monoclinic P21/c ZrO$_2$ co-doped with Zn (6.25%) and W (6.25%) on the cation sublattice, no applied stress, one SQS realization with cell contents Zr$_{28}$Zn$_2$W$_2$O$_{64}$ by r²SCAN+rVV10 => mean Born effective charge of Zn 2.59 e, mean Born effective charge of Zr 5.33 e, mean Born effective charge of W 6.90 e, mean Born effective charge of O -2.63 e